Compound & System & Method & Remark & ²⁹Si A-tensor principal component of least magnitude [MHz] & Intermediate-magnitude principal value of the ²⁹Si hyperfine tensor [MHz] & Silicon-29 hyperfine interaction along the principal axis of strongest coupling [MHz] \\
\hline
4H-SiC & pair made of beryllium incorporated on the silicon sublattice and titanium incorporated on the silicon sublattice, 4H polytype, charge 0, spin 1, on the hexagonal site of Si and the quasi-cubic site of Si, about Cs symmetry, nucleus: Si with 4 C at 1.87 to 1.90 Å, 1.87 Å from the atom with the most spin, mean of 2 alike & DFT-HSE06 & rough, as it's sensitive to the k-mesh; the isotropic part lacks core polarization & 9.96 & 13.5 & 14.3 \\